- Pbca ZnSb(001)/Fm-3m Ar(111) stack: r2SCAN+rVV10 work of interfacial separation 0.110 J/m^2, closest atomic contact across the interface 3.95 Å, interface dipole potential 0.162 eV
- Cmc21 Ca3Ti2O7(100)/Fm-3m Rb2Se(110) stack, lattice match 2: r2SCAN+rVV10 work of interfacial separation 0.364 J/m^2, closest atomic contact across the interface 2.93 Å, interface dipole potential 0.226 eV
- P63/mmc MgMoN2(10-12)/F-43m GaAs(110) stack: r2SCAN+rVV10 work of interfacial separation 1.16 J/m^2, closest atomic contact across the interface 1.85 Å, interface dipole potential 0.0960 eV
- P-62m CaP(10-10) on R-3m Ca2AsI(0001): r2SCAN+rVV10 work of interfacial separation 0.754 J/m^2, closest atomic contact across the interface 2.91 Å, interface dipole potential -1.54 eV
- P63/mcm Ti5Si3(10-11)/P31c Si3N4(10-10) stack: r2SCAN+rVV10 (remark: this method failed a lab check: work of separation) work of interfacial separation 2.96 J/m^2
- R-3c AlF3(10-11)/R-3 ZnSnF6(01-12) stack: r2SCAN+rVV10 work of interfacial separation 0.932 J/m^2, closest atomic contact across the interface 1.73 Å, interface dipole potential 1.47 eV
- P4/nmm PrOCl(001) on I-4 Cu2ZnSnSe4(100): r2SCAN+rVV10 work of interfacial separation 0.295 J/m^2, closest atomic contact across the interface 3.29 Å, interface dipole potential 0.498 eV
- P42/m PdS(110) on Pm-3m SrTiO3(110): r2SCAN+rVV10 work of interfacial separation 0.558 J/m^2, closest atomic contact across the interface 1.66 Å, interface dipole potential 1.72 eV